r²SCAN+rVV10 gives polar orthorhombic (Pca21) ZrO2 with Ti on 6.25% of the cation sites ((001) film at -1% biaxial strain, one quasi-random Zr30Ti2O64 cell, uniform polarization reversal through the tetragonal structure) a volume per cation site (at the transition state) of 33.25 Å³ and a theoretical band gap (at the transition state) of 3.57 eV. PBE0-D3(BJ)//ωB97X-D3(BJ) predicts that electron ionization of gaseous AlCl(OH)2 with neutral loss of AlCl(OH) to leave OH⁺ and 2 free electrons (remark: not checked against measurements) has a thermochemical threshold energy at 0 K of 18.17 eV. optB88-vdW//rev-vdW-DF2 predicts that the reaction CH2CCHCCH* + O* → CHCCHCCH* + OH* on Mo(110) (remark: not checked against measurements) has a reaction energy (each species adsorbed separately) of 0.46 eV. r²SCAN+rVV10 predicts that a single Mo adatom on a 1-ML pseudomorphic Re overlayer on Ru(0001) (remark: the added element's arrangement is assumed) has a distance to the nearest Re atom (at its lowest site) of 2.43 Å, a height above the clean surface's outermost atom (at its lowest site) of 1.87 Å, a Bader charge (at its lowest site) of 0.31 e, a magnitude of its Hirshfeld spin moment (at its lowest site) of 0.00 μB and an energy in the hcp hollow less that in the fcc hollow of -0.463 eV. r²SCAN+rVV10 predicts that polar orthorhombic (Pca21) Hf0.5Zr0.5O2 with La on 6.25% of the cation sites and F on 3.12% of the anion sites (zero external stress, single Hf15Zr15La2O62F2 SQS cell, concerted ferroelectric switching via tetragonal geometry) has a mean travel of the anions relative to the cations of 0.547 Å and an effective charge of an anion over its travel of -1.89 e. HSE06 on r²SCAN+rVV10 geometries predicts that zinc blende GaN with Si on 18.8% of the cation sites and compensating vacancies on 6.25% of the cation sites (stress-free, one quasi-random Ga36Si9N48 cell) (remark: not checked against measurements) has an energy relative to the wurtzite phase of 40.7 meV per formula unit. HSE06 on r²SCAN geometries gives an O atom (bonded to 1 In, 2 Ga and 1 Zn; 2.96 Å from the defect) at an O vacancy (charge +2; the missing O was bonded to 1 In, 1 Ga and 1 Zn; nearest metals In at 2.6 Å, Zn at 2.7 Å, Zn at 2.8 Å, Ga at 2.9 Å and In at 3.1 Å) in amorphous InGaZnO4 (cooled at 270 K/ps) (remark: such values missed their lab check; a learned potential made the glass; includes a lasting rearrangement of the glass) a quadrupole coupling C_Q of ¹⁷O of -2.76 MHz. transition-state theory on HSE06-D3(BJ)//r²SCAN+rVV10 gives the reaction SiH4(g) + H* → SiH3* + H2(g) (exchange with a surface group; the two bonds swap partners) at a surface Ge atom next to Si on H/Si(001)-(2×1) (surface cell area 2.36 nm²) (remark: not checked against measurements) a log10 of the rate of crossing the barrier in s⁻¹ (from the gas at 1 Torr, per free site, 400 °C) of -12.0, a log10 of the rate of crossing the barrier in s⁻¹ (from the gas at 1 Torr, per free site, 600 °C) of -8.3, a log10 of the rate of crossing the barrier in s⁻¹ (from the gas at 1 Torr, per free site, 800 °C) of -6.0, a log10 of the rate of crossing the barrier in s⁻¹ (from the gas at 1 Torr, per free site, 1000 °C) of -4.4, a log10 of the rate constant of crossing the barrier in s⁻¹ (from the adsorbed state, 400 °C) of -5.0 and a log10 of the rate constant of crossing the barrier in s⁻¹ (from the adsorbed state, 600 °C) of -1.1. r2SCAN predicts that wz-GaN with a cation-site Y concentration of 25% (unstressed, one Ga36Y12N48 SQS, +P to −P along the lowest unconstrained path located, 48 f.u. switched) (remark: not checked against measurements) has a switching barrier of 80.4 meV per formula unit. HSE06 predicts that a Rh dopant on a Zr site (Rh_Zr) in monoclinic zirconia (energetically preferred configuration in each charge state) (remark: not checked against measurements) has a relaxation volume (charge -3, Fermi level at the valence band top) of 6.1 Å³, a relaxation volume (charge -3, Fermi level at the conduction band bottom) of 7.9 Å³, a slope of the formation energy with tensile biaxial strain in the (001) plane (charge -3, Fermi level at the valence band top) of -304 meV/% and a slope of the formation energy with tensile strain under uniaxial stress along [100] (charge -3, Fermi level at the valence band top) of -132 meV/%. r2SCAN predicts that R3m-structured InGaZnO4 with 7.7×10²⁰ Sn atoms per cubic centimeter in place of 6.25% of its In atoms (crystalline, separate Ga and Zn layers, periodic dopants (q = 0), undoped r2SCAN cell, w/o SOC) (remark: the same calculation in HSE06 missed its lab check) has an optical effective mass along c (undoped host with as many electrons in rigid bands) of 0.395 m_e and an optical effective mass perpendicular to c (undoped host with as many electrons in rigid bands) of 0.389 m_e. r²SCAN+rVV10 predicts that an inhibitor layer of isopropanol (bound by iPrOH → C3H7O* + ½ H2) on bare (100) face of TiN (1.78 nm² surface unit cell) (remark: this method missed its lab check on layers' densities and losses; its electronic state is in doubt) has a saturation coverage (until sites run out or further molecules gain over 1.0 eV less than the first) of 5.0 molecules per nm². r²SCAN on HSE06 geometries predicts that a complex of a B dopant on a Ga site and a N self-interstitial (B_Ga–N_i) in GaN (gallium nitride) (charge +2, spin 1/2, about Cs symmetry, nucleus: N with 2 N at 1.39 Å and 1 B at 1.45 Å, part of the defect and with the most spin) has a quadrupole coupling eQVzz/h of ¹⁴N of 4.21 MHz and a net spin on the atom (in its Voronoi cell) of 0.514 electrons. r²SCAN+rVV10//rev-vdW-DF2 predicts that MoO2Br2* → MoO2Br* + Br* on O-precovered, Si-terminated tetragonal MoSi2(112) (12.1 O/nm²) (1.24 nm² surface supercell) (remark: this method puts whole depositions too far uphill; the surface itself rearranges; the layer rearranges into a higher form than its reference, and a lower one may exist; it may split as it lands; the layer has a lower arrangement that the search missed; may include a further rebuilding of the surface) has a reaction energy (each species adsorbed separately) of 0.52 eV. CCSD(T)//PBE0-D3(BJ) predicts that the gas-phase reaction SiH2(NHtBu)2 → SiH(NHtBu) + tBuNH2 (remark: not checked against measurements) has a reaction enthalpy at 298 K of 208.3 kJ/mol. ωB97M-V//ωB97X-D3(BJ) predicts that the reactant-complex minimum on the gas-phase potential energy surface for the oxidative addition MoI4 + SiH4 → MoH(SiH3)I4 (spin triplet) (remark: not checked against measurements) has an enthalpy at 298 K relative to the separated reactants of -4.9 kJ/mol. PBE0-D3(BJ)//ωB97X-D3(BJ) gives the process MgO(g) + e⁻ → Mg(g) + O⁺(g) + 2e⁻ (remark: not checked against measurements) a thermochemical threshold energy at 0 K of 16.12 eV. vdW-DF2 gives SeEt2 adsorbed on bare Cu(111) (associative (non-dissociative) adsorption at 1.14 nm⁻²) (remark: the same calculation in r2SCAN+rVV10 missed its lab check) an adsorption energy (negative if bound) of -0.75 eV. r²SCAN+rVV10 predicts that P42/nmc tetragonal HfO2:(Y,F), Y on 12.5% of cation sites, F on 6.25% of anion sites (fully relaxed, single Hf28Y4O60F4 SQS) (remark: not checked against measurements; the tetragonal cell is distorted, and is tetragonal only on average) has a Hill bulk modulus of 194 GPa and a Hill shear modulus of 71 GPa. B2GP-PLYP-D3(BJ)//ωB97X-D3(BJ) gives the unimolecular decomposition of ScF2(g) to ScF(g) and F(g) (remark: not checked against measurements) a bond dissociation energy at 0 K of 6.50 eV. PBEsol predicts that a Co dopant on a Ti site (Co_Ti) in Al3Ti (titanium trialuminide) (I4/mmm) (tetragonal D0_22-ordered, space group I4/mmm (No. 139)) (remark: it's magnetic in only some functionals) has a local magnetic moment of the Co defect atom along the cell's of 0.00 μB. ωB97M-V//ωB97X-D3(BJ) gives the gas-phase dissociation GeCl(OEt)⁺ → Ge(OEt)⁺ + Cl (remark: not checked against measurements) a dissociation energy at 0 K of 1.08 eV. RPBE//rev-vdW-DF2 gives atomic P adlayer on Si-terminated CoSi2(111) (1.12 nm² surface supercell) (remark: not checked against measurements) a mean formation energy per adsorbate (16.1 per nm², against PH3(g) and H2(g)) of -0.08 eV. HSE06 on r²SCAN+rVV10 geometries gives a freestanding HfO2 membrane with (110) faces and 8 cation layers, derived from the polar oIII polymorph (Pca2_1) (polar axis along c, under -3% biaxial strain, clean surfaces) (remark: not checked against measurements; it may have no barrier to the lower form; only metastable) a surface energy (mean of both faces, relative to the equally strained crystal) of 1.83 J/m2, an energy relative to the bulk monoclinic (P21/c) phase without strain of 662.8 meV per cation and a magnitude of the difference between its faces' vacuum levels of 0.00 eV.